1. YAuTe<sub>2</sub> (R-3m): DD-r2SCANH computed minimum vertical band gap 2.409 eV
2. NbMo<sub>2</sub>Se<sub>2</sub>Te<sub>4</sub> (P3m1), -3% (0001) biaxial strain: HISS+SOC DOS near E<sub>F</sub> (about ±0.2 eV) 0.309 states/eV per atom